First-principles data

Calculations on a surface Hf atom (bonded to 6 O, and to I of the adsorbate; 3.1 Å below the adsorbate-free surface's top heavy atom) beside intact adsorbed HfI4 on amorphous HfO2 surface at a coverage of 6.7 OH per nm² (surface coverage 0.84 nm⁻²) with HSE06 ΔSCF on r2SCAN+rVV10 geometries (remark: its lab check passed, but had no case like this; one small patch, and a learned potential made the glass; its calibration, in a metal, may not carry over; less sure for a transition metal in a compound) yield a Hf 4f7/2 binding energy (referenced to the vacuum level of the adsorbate-free surface, calibrated to one measured line) of 20.93 eV. Calculations on the reaction O-H* + HfCl4 → O-HfCl3* + HCl at a full inhibitor layer of acetylacetone (enol) (bound by Hacac + OH* → C5H7O2* + H2O; 2.0 per nm²), less one molecule per cell, on amorphous TiO2 with 4.1 OH per nm² (1.46 nm² cell, gas at 10 Pa) with transition-state theory on r2SCAN+rVV10 (remark: not checked against measurements; one patch of a glass that a learned potential made; with estimated vibrations) yield a log10 k in s⁻¹ for the product desorption step at 250 °C of 11.8 and a base-10 logarithm of the reactive sticking coefficient, 250 °C of 0.0. With DD-PBE0 + transition-state theory with r2SCAN prefactors, we obtain for interstitial H in amorphous In-Ga oxide (In:Ga = 3:1) (180-atom sample no. 3) (remark: a learned potential made the glass; the activation energy is too high, to judge by measurements) a log10 of the defect diffusion coefficient in cm²/s for charge state +1 at 100 °C of -17.3, a log10 of the defect diffusion coefficient in cm²/s for charge state +1 at 200 °C of -13.9, a log10 of the defect diffusion coefficient in cm²/s for charge state +1 at 300 °C of -11.7 and a log10 of the defect diffusion coefficient in cm²/s for charge state +1 at 400 °C of -10.2. Calculations on hexagonal Rh7B3 in No. 186 (relaxed using the r2SCAN functional) with HSE06 + Boltzmann transport with a constant mean free path (remark: not checked against measurements) yield a three-axis average of the transverse orbital MR at a field-mean free path product of 100 T nm of 4.0 %, a three-axis average of the transverse orbital MR at a field-mean free path product of 1000 T nm of 62 %, an orbital magnetoresistance with field parallel to current (average of three axes, B times mean free path = 100 T nm) of 1.1 % and an orbital magnetoresistance with field parallel to current (average of three axes, B times mean free path = 1000 T nm) of 15 %. With HSE06 + Boltzmann transport with a constant mean free path, we obtain for Zr2NiP2 in P63/mmc (r2SCAN structure) (remark: the same calculation in r2SCAN missed its lab check) a weak-field ordinary Hall coefficient at 295 K with the magnetic field along the a axis of -12.5 ×10⁻¹⁰ m³/C, a low-field ordinary Hall coefficient R_H at 295 K for B ∥ c of -23.6 ×10⁻¹⁰ m³/C and an orientation-averaged normal Hall coefficient at 295 K (low field, negative for n-type conduction) of -16.2 ×10⁻¹⁰ m³/C. Calculations on a Si dangling bond (backed by three Si) near the interface of HfO2/SiO2 on Si(001) (model 2) (0.6 Å into the Si from interface 1, the upper (001) face of Si against SiO2, total charge 0, reaction: Si• + H2 → Si-H + H) with r2SCAN (remark: one path at one site in one model; the end is hardly a minimum; the products have a lower arrangement; the same calculation in HSE06 missed its lab check) yield a final-state energy on the reaction path, measured from the unreacted neutral dangling bond and isolated H2 of 1.11 eV. With HSE06 on r2SCAN geometries, we obtain for an O atom (bonded to 1 In and 2 Ga at 1.85 to 2.42 Å) in amorphous phase of In-Ga-Zn-O with 2:2:1 cation stoichiometry (non-defective cell, melt-quench realization 8) (remark: such values missed their lab check; a learned potential made the glass) a ¹⁷O NMR quadrupolar coupling parameter C_Q of 3.51 MHz. With ωB97M-V//r2SCAN+rVV10, we obtain for CH3 adsorbed on hydroxylated monoclinic ZrO2(-111), with 4.5 bridging OH per nm² (coverage 0.75 per nm², intact) (remark: not checked against measurements) an adsorption energy E_ads (negative = exothermic) of -0.42 eV. With scalar-relativistic MP2, we obtain for a single gas-phase pair of neutral H and Ba atoms (lowest state found, impact parameter b = 0, vs. E_cm) (remark: not checked against measurements; less sure, as one determinant describes the pair poorly) an apsis of the collision at 1000 eV of 0.2159 Å. With r2SCAN+rVV10, we obtain for the reaction Mo(NMe2)4 → C8H23MoN4* + H* (by C-H scission; Mo(NMe2)4 = tetrakis(dimethylamido)molybdenum) at a full inhibitor layer of (dimethylamino)trimethylsilane (bound by SiMe3(NMe2) → SiC5H14N* + ½ H2; 2.0 per nm²) on bare Mo(110) (1.54 nm² cell) a transition-state Bader charge of the reacting Mo atom of 0.15 e, a transition-state Bader charge of the reacting C atom of 0.33 e and a transition-state Bader charge of the reacting H atom of -0.30 e. Calculations on the reactant complex of the gas-phase abstraction MoOF4 + SiH3 → MoOF3 + SiH3F (doublet) with PBE0-D3(BJ)//ωB97X-D3(BJ) (remark: not checked against measurements) yield a ΔH(298 K) relative to separated reactants of -18.6 kJ/mol. With a collision-limit estimate on CCSD(T)//PBE0-D3(BJ), we obtain for the gas-phase reaction Nb(SiMe3)Cl4 → NbCl4 + SiMe3 (remark: not checked against measurements) a log10 of an upper bound on the high-pressure rate constant in s⁻¹ at 200 °C of 0.7, a log10 of an upper bound on the high-pressure rate constant in s⁻¹ at 300 °C of 3.9 and a log10 of an upper bound on the high-pressure rate constant in s⁻¹ at 400 °C of 6.1. Calculations on SiBr3(ads) → SiBr2(ads) + Br(ads) on the W(110) surface with optB88-vdW//rev-vdW-DF2 (remark: the same calculation in rev-vdW-DF2 missed its lab check; a reactant or product has no intact minimum; further bonds break past the saddle) yield an E_TS − E_IS, with the adsorbed reactant as initial state of 0.03 eV. With r2SCAN+rVV10, we obtain for the reaction Si-C + HF → Si-F + H-C of one molecule with one Si-C bond in amorphous silicon oxycarbide with 9% C and no H (modelled as Si42C10O64) (at one 1.89 Å bond picked as typical, with the attacked Si bonded to 2 O and 2 C, and the leaving C to 4 Si at angles of 82°, 112° and 120° to the bond, before the molecule comes) (remark: the glass is a bond-switching model) a net atomic charge on the attacked Si (Bader) of 3.03 e and a Bader effective charge of the departing C atom of -2.74 e. Calculations on Mg/Zr co-substituted wurtzite-type AlN with cation fractions x_Mg = 12.5% and x_Zr = 12.5% and the dopants successively filling adjacent cation planes normal to [0001] (no applied stress or strain, modeled with an Al36Mg6Zr6N48 cell) with r2SCAN (remark: the same calculation in r2SCAN+rVV10 missed its lab check) yield a squared thickness-mode coupling factor k_t² of 5.4 %. Calculations on the Σ61 (650)[001] symmetric tilt grain boundary in fcc Cu with RPBE (remark: not checked against measurements; a lower structure may exist; may depend on the cell's size) yield a separation work of 2.36 J/m^2. With HSE06 ΔSCF on r2SCAN+rVV10 geometries, we obtain for a C atom (in a molecule with no bond to the surface; bonded to H and 2 C; one of 5 alike) of intact adsorbed benzaldehyde on am-SiO2 with a surface concentration of 4.1 Si-CH3 moieties per nm² (surface coverage 0.69 nm⁻²) (remark: not checked against measurements; one small patch, and a learned potential made the glass; at best metastable, as a reacted form is lower) a core-level C 1s binding-energy shift (relative to C bonded to H and 2 C in gaseous benzaldehyde, 1.38 and 1.40 Å from its heavy neighbours) of -0.98 eV. Calculations on Al divacancy in Al in Fm-3m with PBEsol (remark: the same calculation in r2SCAN missed its lab check on diffusion in compounds, but not in pure metals) yield a diffusion barrier of 0.32 eV, a total diffusion activation energy (formation + migration) of 1.85 eV and a migration energy referenced to the lowest-energy metastable state on the migration path of 0.25 eV. With r2SCAN with HSE06 band edges, we obtain for tantalum incorporated on the titanium sublattice (Ta_Ti) in tetragonal BaTiO3 in No. 99 (μ_i = μ_i(pure element) for every species) (remark: the perfect host is probably unstable at 0 K; not checked against measurements) a defect formation enthalpy with the Fermi energy at midgap of -0.88 eV and an energetically most favorable charge state, Fermi level halfway between VBM and CBM of 1 e. With r2SCAN-D4//ωB97X-D3(BJ), we obtain for gaseous GaCpMe (name: (cyclopentadienyl)(methyl)gallium) (remark: not checked against measurements) a vertical ionization potential of 6.90 eV, an adiabatic ionisation potential (AIP) of 5.48 eV, an electron affinity at the fixed neutral geometry of 0.69 eV, an AEA (anion rearranges) of 1.52 eV and a vertical detachment energy (VDE) of the structurally rearranged anion of 2.20 eV. With PBEsol, we obtain for pseudomorphic Nb on Ir(100) (remark: the same calculation in r2SCAN+rVV10 missed its lab check on wetting; the program warned about an electronic state) a first-layer binding energy per atom with respect to isolated gas-phase atoms (positive if bound) of 8.27 eV. With r2SCAN, we obtain for a freestanding 3.04 nm thick membrane with (110) surface orientation, made of cubic NiAl in No. 221 (15 atomic layers thick, top surface covered by an ordered nitrogen overlayer at 8.6 atoms nm⁻², T = 300 K, current ∥ [001], from atomic-sphere projections) (remark: the adsorbed layer is unstable against desorbing as molecules) a G_layer/G_total (ballistic, layer 6 from the top, Al/Ni) of 6.5 %, a G_layer/G_total (ballistic, layer 7 from the top, Al/Ni) of 6.4 %, a G_layer/G_total (ballistic, layer 8 from the top, Al/Ni) of 6.3 %, a G_layer/G_total (ballistic, layer 9 from the top, Al/Ni) of 6.6 %, a G_layer/G_total (ballistic, layer 10 from the top, Al/Ni) of 6.5 % and a G_layer/G_total (ballistic, layer 11 from the top, Al/Ni) of 6.1 %. Calculations on an O atom (bonded to 3 Zn; to 4 Zn without the defect; 3.31 Å from the defect) at interstitial H (charge -1; as a hydroxyl; nearest metals Zn at 2.4 Å, Zn at 2.4 Å, Zn at 2.6 Å, Zn at 2.6 Å and Zn at 2.7 Å) in Ga-Zn-O in the amorphous phase (Ga:Zn at. ratio 1:5) with LAK on r2SCAN geometries (remark: such values missed their lab check; a learned potential made the glass; metals trap two of the electrons, and in HSE06 such forms are almost never as stable as charge +1; includes a lasting rearrangement of the glass) yield a ¹⁷O NMR quadrupolar coupling parameter C_Q of 3.95 MHz. With r2SCAN ΔSCF on r2SCAN+rVV10 geometries, we obtain for a surface Rh atom (bonded to 9 Rh, and to C and Ga of the adsorbate; 0.2 Å above the adsorbate-free surface's top heavy atom) beside reacted GaMe3 (split into CH3Ga (on Rh) and 2 × CH3 (on Rh)) on clean (111) surface of rhodium (surface coverage 1.01 nm⁻²) (remark: its lab check passed, but had no case like this; other products may be lower) a Rh 3d5/2 core-level binding energy (CLBE, Fermi-level reference, aligned to one measured peak) of 307.13 eV, an E_B(Rh 3d5/2) − E_B(substrate Rh 3d5/2) of -0.09 eV, an initial-state contribution to the Rh 3d5/2 core-level shift relative to the substrate peak of -0.32 eV and a final-state contribution to the Rh 3d5/2 core-level shift relative to the substrate peak of 0.23 eV.